Simulation summary

Calculations on triclinic Ac$_2$MnO$_2$Se$_2$ [P$\bar{1}$, no. 2] with DFT-PBEsol yield a largest local magnetic moment (spin contribution) of 3.891 Bohr magnetons.
With rVV10, we obtain for a two-dimensional crystal of triclinic CrGe$_2$F$_6$ [P$\bar{1}$, no. 2] (2-layer slab) a largest local magnetic moment (spin contribution) of 3.258 Bohr magnetons.
Calculations on the (010) face of monoclinic TbHO$_2$ (thickness t = 3.6 Å) with DFT-HSE06 yield a largest local magnetic moment (spin contribution) of 5.880 Bohr magnetons.
Calculations on BaSrNiMoO6 [F-43m] with PBEsol+U yield a largest local magnetic moment (spin contribution) of 1.783 Bohr magnetons.
Calculations on trigonal AcCuTeO$_6$ [P312, no. 149] with PBEsol+U yield a largest local magnetic moment (spin contribution) of 0.922 Bohr magnetons.
With r2SCAN+rVV10, we obtain for the (11$\bar{2}$0) face of hexagonal CrN$_2$ (chromium dinitride) [P$\bar{6}$m2, no. 187] (thickness t = 8.0 Å) (remark: doubtful) a largest local magnetic moment (spin contribution) of 2.459 Bohr magnetons.
With DFT (LDA), we obtain for tetragonal K$_2$NiBr$_5$ [I4mm, no. 107] a largest local magnetic moment (spin contribution) of 0.648 Bohr magnetons.
Calculations on the (10$\bar{1}$0) face of hexagonal CsNiI$_3$ [P6$_3$/mmc, no. 194] (thickness t = 13.7 Å) with DFT-HSE06 (remark: not the ground state) yield a largest local magnetic moment (spin contribution) of 1.565 Bohr magnetons.
Calculations on monoclinic HfNbV$_2$O$_8$ [Cm, no. 8] with DFT-HSE06 yield a largest local magnetic moment (spin contribution) of 1.425 Bohr magnetons.
Calculations on orthorhombic HfMoZr$_6$O$_{16}$ [I222, no. 23] with DFT-PBEsol (remark: doubtful: two programs disagree under PBEsol) yield a largest local magnetic moment (spin contribution) of 1.544 Bohr magnetons.
Calculations on triclinic Pd$_3$Bi$_2$MnO$_8$ [P$\bar{1}$, no. 2] with HSE12s yield a largest local magnetic moment (spin contribution) of 2.973 Bohr magnetons.
With HSE03, we obtain for triclinic Mn$_3$AlTe$_6$ [P1, no. 1] a largest local magnetic moment (spin contribution) of 4.256 Bohr magnetons.
With DFT-r2SCAN, we obtain for a $\mathrm{Sb_{S}}$ center (next to 2 Ba, 3 K and 1 Th) in monoclinic K$_2$BaThS$_4$ [P2/m, no. 10] (on 1 of 16 sublattice sites) (remark: doubtful) a largest local magnetic moment (spin contribution) of 0.545 Bohr magnetons.
Calculations on a neutral $\mathrm{v_{Li}}$ center (site 3 of 5) in monoclinic Li$_8$TeSe$_3$O$_{16}$ [P2, no. 3] (supercell size: 28 atoms) with DFT-r2SCAN (remark: doubtful: the cell, or its vacuum, may be too small for this result) yield a largest local magnetic moment (spin contribution) of 0.434 Bohr magnetons.
With DFT-r2SCAN, we obtain for the (11$\bar{2}$0) face of rhombohedral lanthanum cobalt manganese oxide (thickness t = 5.5 Å) a largest local magnetic moment (spin contribution) of 3.203 Bohr magnetons.
With r2SCAN+rVV10, we obtain for the (10-11) surface of MgMn2F6 [R-3] (9.2 Å film) a largest local magnetic moment (spin contribution) of 4.330 Bohr magnetons.
Calculations on rhombohedral Ag$_2$RuBr$_6$ [R$\bar{3}$, no. 148] with HSE06+D3(BJ) yield a largest local magnetic moment (spin contribution) of 1.639 Bohr magnetons.
Calculations on a neutral Ni vacancy (site 3 of 3) in Ni5Si [Cmmm] (36-atom cell) with HSEsol yield a largest local magnetic moment (spin contribution) of 0.816 Bohr magnetons.
With DFT-r2SCAN, we obtain for a (100) slab of Pb2HfRuO6 [I4/m, no. 87] (5.6 Å thin film) (remark: doubtful: the run may have ended in a false, metastable or unconverged electronic or spin state) a largest local magnetic moment (spin contribution) of 0.010 Bohr magnetons.
With DFT-HSE06, we obtain for the (100) face of orthorhombic ThCrS$_3$ [Pnma, no. 62] (thickness t = 14.2 Å) (remark: not the ground state) a largest local magnetic moment (spin contribution) of 3.381 Bohr magnetons.
With DFT-PBEsol, we obtain for orthorhombic Ca$_3$MnN$_3$ [Cmcm, no. 63] a largest local magnetic moment (spin contribution) of 1.363 Bohr magnetons.
With DFT-HSE06, we obtain for orthorhombic BaSrNiO$_4$ [Cmcm, no. 63] a largest local magnetic moment (spin contribution) of 0.046 Bohr magnetons.
With DFT-r2SCAN, we obtain for Pt substituting for Zn in ZnAl2O4 spinel [Fd-3m] (1 in 4) (remark: doubtful: two programs disagree under PBEsol) a largest local magnetic moment (spin contribution) of 1.155 Bohr magnetons.
With DFT-PBEsol, we obtain for the (110) face of tetragonal MnAgAl$_2$ [P4/mmm, no. 123] (thickness t = 5.9 Å) a largest local magnetic moment (spin contribution) of 2.922 Bohr magnetons.